Calculated properties

1. monoclinic MgMnBi2S4Cl2 in C2/m, neutral sulfur vacancy (4-fold site), 30-atom cell: DFT (LDA) (remark: not the ground state) total magnetization of the cell 15 μB, largest atomic spin magnetic moment 4.658 μB
2. trigonal CrFe3Sb4 in P-3m1, (10-10) facet, 6.8 Å film: hybrid DFT (HSE06) DOS within ~0.2 eV of EF 0.330 states/eV per atom, spin polarization ratio near the Fermi energy 6.18 %, largest atomic spin magnetic moment 3.660 μB
3. Cu7Zn2, (10-10)-oriented slab, about 12 Å thick, with Au for the outermost Cu: DFT (PBEsol) nearest-neighbor distance averaged over all atoms 2.442 Å, thickness d from the bottommost to the topmost atom 10.60 Å, nearest-neighbour distance from a substitution site to the rest of the slab 2.620 Å
4. VWMoMn in F-43m, neutral V-on-Mn antisite, 32-atom cell: r²SCAN+rVV10 (remark: doubtful: the moment doesn't fit the electron count, so bands are partly filled on this k-mesh) total magnetization of the cell 2.658 μB, largest atomic spin magnetic moment 1.776 μB